{"formula": "BiNbO4", "sg": "C2/c", "case": "conduction-band electrons", "xc": "r2SCAN with spin–orbit coupling", "Seebeck coefficient at 300 K (doping 1e+18 per cm³) [μV/K]": -650, "Seebeck coefficient at 300 K (doping 1e+19 per cm³) [μV/K]": -452, "Seebeck coefficient at 300 K (doping 1e+20 per cm³) [μV/K]": -258, "Seebeck coefficient at 300 K (doping 1e+21 per cm³) [μV/K]": -94}
{"formula": "Mg3CdTe4", "sg": "P-43m", "case": "conduction-band electrons", "xc": "r2SCAN with spin–orbit coupling", "Seebeck coefficient at 300 K (doping 1e+18 per cm³) [μV/K]": -284, "Seebeck coefficient at 300 K (doping 1e+19 per cm³) [μV/K]": -116, "Seebeck coefficient at 300 K (doping 1e+20 per cm³) [μV/K]": -47}